compound	case	theory	remark	result
clean (110) surface of tungsten	reaction HfCp(NMe2)3 → C11H22HfN3* + H* (by C-H scission; HfCp(NMe2)3 = (cyclopentadienyl)tris(dimethylamido)hafnium) at a full inhibitor layer of trimethylamine (bound by NMe3 → C3H8N* + ½ H2; 3.4 per nm²), surface cell area 1.48 nm², p = 10 Pa	transition-state theory on r²SCAN+rVV10	not checked against measurements; a product has no bond to the surface, and might desorb; the inhibitors move aside, over an unknown barrier; with estimated vibrations	base-10 logarithm of the reverse rate coefficient in s⁻¹ at 250 °C 9.8
bare TiN(100)	reaction RuCp2 → C10H9Ru* + H* (by C-H scission, on the surface's metal atoms; RuCp2 = bis(cyclopentadienyl)ruthenium), 1.16 nm² cell, gas at 10 Pa	transition-state theory on optB88-vdW//r²SCAN+rVV10	r2SCAN+rVV10 missed its lab check on sticking probabilities; a structure isn't fully relaxed	base-10 logarithm of the reverse rate coefficient in s⁻¹ at 250 °C 11.5
amorphous HfO2 with 6.7 OH per 100 Å² of surface	reaction [C2H5S]* + Hf(NMe2)4 → NMe2* + [C2H5S]Hf(NMe2)3 (Hf(NMe2)4 = tetrakis(dimethylamido)hafnium) at a full inhibitor layer of ethanethiol (bound by EtSH + OH* → C2H5S* + H2O; 3.3 per nm²), surface cell area 1.19 nm², p = 10 Pa	transition-state theory on ωB97M-V//r²SCAN+rVV10	not checked against measurements; from a constrained structure, not a true saddle; in the adsorbed product the ligand only bridges to the surface; one patch of a glass that a learned potential made; the products lie above the transition state; with estimated vibrations	base-10 logarithm of the reverse rate coefficient in s⁻¹ at 250 °C 7.7
clean (110) surface of molybdenum	reaction Si(OH)(OtBu)3 → Si(OH)(OtBu)2* + OtBu* (Si(OH)(OtBu)3 = tris(tert-butoxy)(hydroxy)silane), surface cell area 1.12 nm², p = 10 Pa	transition-state theory on optB88-vdW//r²SCAN+rVV10	r2SCAN+rVV10 missed its lab check on sticking probabilities; crowded by its periodic images; with estimated vibrations	base-10 logarithm of the reverse rate coefficient in s⁻¹ at 250 °C -1.4; log10 of the reaction probability per surface collision at 250 °C 0.0
clean (0001) surface of ruthenium	reaction Hf(NMe2)4 → C8H23HfN4* + H* (by C-H scission; Hf(NMe2)4 = tetrakis(dimethylamido)hafnium) at a full inhibitor layer of butanal (bound by butanal → C4H7O* + ½ H2; 3.8 per nm²), surface cell area 1.57 nm², p = 10 Pa	transition-state theory on r²SCAN+rVV10	not checked against measurements; a product has no bond to the surface, and might desorb; with estimated vibrations	base-10 logarithm of the reverse rate coefficient in s⁻¹ at 250 °C 8.0
bare Cu(111)	reaction [C5H7O2]* + Hf(MeCp)2Me(OMe) → Me* + [C5H7O2]Hf(MeCp)2(OMe)* (Hf(MeCp)2Me(OMe) = methoxo(methyl)bis(methylcyclopentadienyl)hafnium) at a full inhibitor layer of acetylacetone (enol) (bound by Hacac → C5H7O2* + ½ H2; 2.7 per nm²), 1.48 nm² cell, gas at 10 Pa	transition-state theory on optB88-vdW//r²SCAN+rVV10	not checked against measurements; a product has no bond to the surface, and might desorb; from a constrained structure, not a true saddle; the true top may be higher; with estimated vibrations	base-10 logarithm of the reverse rate coefficient in s⁻¹ at 250 °C -5.4
clean (0001) surface of cobalt	reaction MoO2Cl2 → MoO2Cl* + Cl* at a full inhibitor layer of aniline (bound by aniline → C6H6N* + ½ H2; 2.0 per nm²), surface cell area 1.47 nm², p = 10 Pa	transition-state theory on rev-vdW-DF2//r²SCAN+rVV10	not checked against measurements; a higher saddle may lie on the way; from a constrained structure, not a true saddle; the inhibitors move aside, over an unknown barrier; with estimated vibrations	base-10 logarithm of the reverse rate coefficient in s⁻¹ at 400 °C 11.3; log₁₀ of the forward reaction rate per surface site (s⁻¹) at 400 °C, back reaction ignored 4.2
amorphous SiO2 with 4.1 OH per 100 Å² of surface	reaction O-H* + Ru(acac)3 → O-Ru(acac)2* + Hacac (Ru(acac)3 = tris(acetylacetonato)ruthenium) at a full inhibitor layer of acetic acid (bound by AcOH + OH* → C2H3O2* + H2O; 3.4 per nm²), surface cell area 1.45 nm², p = 10 Pa	transition-state theory on optB88-vdW//r²SCAN+rVV10	not checked against measurements; an unconfirmed saddle; one patch of a glass that a learned potential made; the slab has a lower form; with estimated vibrations	base-10 logarithm of the reverse rate coefficient in s⁻¹ at 250 °C 7.6; log10 of the reaction probability per surface collision at 250 °C -17.1
amorphous Al2O3 with 7.2 OH per nm²	reaction O-H* + B2H6 → O-B2H5* + H2, 1.11 nm² cell, gas at 10 Pa	transition-state theory on ωB97M-V//r²SCAN+rVV10	r2SCAN+rVV10 missed its lab check on sticking probabilities; a higher saddle may lie on the way; one patch of a glass that a learned potential made; other bonds change too; the slab has a lower form	base-10 logarithm of the reverse rate coefficient in s⁻¹ at 250 °C 0.0; log10 of the reaction probability per surface collision at 250 °C -6.8
NH2/NH-terminated amorphous Si3N4 (4.3 NH2/nm², 4.3 NH/nm²)	reaction N-H* + SiMe3Cl → N-SiMe3* + HCl (SiMe3Cl = chlorotrimethylsilane), surface cell area 1.16 nm², p = 10 Pa	transition-state theory on r²SCAN+rVV10	this method missed its lab check on sticking probabilities; its edge-sharing tetrahedra may be unusually reactive; one patch of a glass that a learned potential made; the adsorbed by-product has given its proton to another atom; the slab has a lower form	base-10 logarithm of the reverse rate coefficient in s⁻¹ at 250 °C 1.8
(0001) facet of wurtzite-type ZnO bearing 5.6 bridging hydroxyl (OH) groups per square nanometer	reaction Hf(NMe2)4 → Hf(NMe2)3* + NMe2* (with further changes of bonds; Hf(NMe2)4 = tetrakis(dimethylamido)hafnium), surface cell area 1.08 nm², p = 10 Pa	transition-state theory on r²SCAN+rVV10	this method missed its lab check on sticking probabilities; crowded by its periodic images; other bonds change too; the polar slab has an unscreened field; the saddle may be that of another motion; with estimated vibrations	base-10 logarithm of the reverse rate coefficient in s⁻¹ at 250 °C 1.5